DFT results

Task: estimate the r²SCAN+U + SOC result for CdI2-type NiO2 (remark: The undoped crystal's own electrons and holes change the coefficient by 10 μV/K or more up to 10¹⁸ per cm³ at 900 K, and the second set's often at heavier doping and lower temperature too. Those values hang on the gap, and on giving electrons and holes the same relaxation time. HSE06 gives these bands a gap of 2.48 eV).
Answer: undoped conductivity σ divided by scattering time τ at 900 K 0.0038 ×10¹⁸ per Ω m s

Q: What does r2SCAN give for tetragonal Sr5Ag2O8 (I4/mmm)?
A: The average Ag vibrational frequency ω_av is 198 cm-1, the average Sr vibrational frequency ω_av is 137 cm-1 and the average O vibrational frequency ω_av is 364 cm-1.

Task: estimate the r2SCAN result for orthorhombic CuAl2Si2O7F2 (Pnma) (remark: without LO-TO splitting).
Answer: ω_max(Γ) 1047 cm-1

Q: What does r²SCAN+rVV10 give for rhombohedral InAlAs2 (R3m) (at 300 K)?
A: The cutoff frequency for 50% of the phonon heat transport in 100 nm grains is 78 cm-1 and the cutoff frequency for 90% of the phonon heat transport in 100 nm grains is 152 cm-1.

Q: What does r²SCAN+rVV10 and r²SCAN give for trigonal MgSb4Te7 (P-3m1)?
A: The α_e is 0.333, the stabilisation energy of the electron polaron is 5.5 meV, the electron effective mass including polaronic renormalisation is 0.30 m0, the hole–LO-phonon Fröhlich coupling α_h is 0.298, the hole polaron binding energy is 5.0 meV and the polaron mass for holes is 0.16 m0.

Task: estimate the r2SCAN result for Cr (Pm-3n) (at 600 K).
Answer: force from third-order IFCs as % of that from second-order IFCs at classical thermal displacements 13, four-phonon scattering as a percentage of all scattering of heat-carrying phonons 17 and coherences' conductivity κ_C as a percentage of total lattice thermal conductivity 2

Q: What does r2SCAN give for Mg2VN3 (Cmc21) (at 600 K)?
A: The force from third-order IFCs as % of that from second-order IFCs at classical thermal displacements is 20, the four-phonon scattering as a percentage of all scattering of heat-carrying phonons is 7 and the coherences' conductivity κ_C as a percentage of total lattice thermal conductivity is 4.

Task: estimate the r²SCAN+rVV10 result for Rb2Th2S5 (Cmce).
Answer: max. phonon frequency 338 cm-1, mean vibrational frequency 158 cm-1, T_D derived from the average phonon frequency 304 K, widest phononic band gap 15 cm-1, phonon zero-point energy E_ZP 29.4 meV/atom and constant-volume specific heat capacity at 298 K 0.266 J/(g K)

Task: estimate the r2SCAN result for monoclinic Ti4C3 (C2/m).
Answer: total e–ph coupling constant 0.34, share of the total EPC constant due to the three lowest-frequency phonon branches 20 %, superconducting T_c 0.15 K, superconducting Tc from anisotropic theory 0.24 K, McMillan T_c 0.17 K and Allen-Dynes superconducting critical temperature 0.17 K

Task: estimate the r2SCAN result for Ag2In2SiS6 (Cc).
Answer: u_rms(Ag) along a at 298 K 0.174 Å, u_rms(Ag) along b at 298 K 0.182 Å, 298 K rms displacement ⟨u_c²⟩^(1/2) of silver atoms 0.189 Å, u_rms(In) along a at 298 K 0.112 Å, u_rms(In) along b at 298 K 0.133 Å and 298 K rms displacement ⟨u_c²⟩^(1/2) of indium atoms 0.110 Å

Task: estimate the r²SCAN + SOC result for n-type conduction in monoclinic Na2ZrSe3 (C2/m).
Answer: peak relaxation-time-normalized power factor at room temperature 14 ×10¹⁰ W/(m K² s), peak relaxation-time-normalized power factor at 600 K 30 ×10¹⁰ W/(m K² s) and peak relaxation-time-normalized power factor at 900 K 36 ×10¹⁰ W/(m K² s)

Task: estimate the r2SCAN result for triclinic BaGa2SiS6 (P1).
Answer: frequency ω of the strongest infrared-active mode 526 cm-1, I_IR of the strongest band 543 km/mol, sum of IR intensities 3591 km/mol and highest polar longitudinal optical phonon frequency 556 cm-1

Q: What does r²SCAN + SOC give for electrons in ε-HfH2 (I4/mmm) (remark: The undoped crystal's own electrons and holes change the coefficient by 10 μV/K or more up to 10²¹ per cm³ at 300 K, up to 10²¹ at 600 K and up to 10²¹ at 900 K, and the second set's often at heavier doping and lower temperature too. Those values hang on the overlap, and on giving electrons and holes the same relaxation time. r2SCAN can close a real gap. HSE06 gives these bands no gap)?
A: The Seebeck coefficient α for a doping density of 1e+18/cm³ at 900 K is -17 uV/K, the Seebeck coefficient α for a doping density of 1e+19/cm³ at 900 K is -17 uV/K, the Seebeck coefficient α for a doping density of 1e+20/cm³ at 900 K is -18 uV/K and the Seebeck coefficient α for a doping density of 1e+21/cm³ at 900 K is -22 uV/K.

Q: What does r²SCAN+U give for tetragonal AlMoO(PO4)2 (P4/ncc) (at 300 K)?
A: The a-axis κ_ph within one 100 nm crystallite is 1.5 W/m·K, the phonon thermal conductivity in the b direction inside one 100 nm grain is 1.5 W/m·K and the intragranular κ_lat along the c axis (grain size 100 nm) is 1.6 W/m·K.

Q: What does r2SCAN give for orthorhombic TaO2F (Imma)?
A: The cohesive energy including spin-orbit coupling is 6.76 eV/atom.

Q: What does r²SCAN+rVV10 and r²SCAN give for santite (KB5O6(OH)4·2H2O) (remark: signs depend on the cell's orientation)?
A: The piezo constant e15 is -0.01 C m⁻², the piezo constant e24 is -0.08 C m⁻², the piezo constant e31 is -0.02 C m⁻², the piezo constant e32 is -0.04 C m⁻² and the piezo constant e33 is 0.04 C m⁻².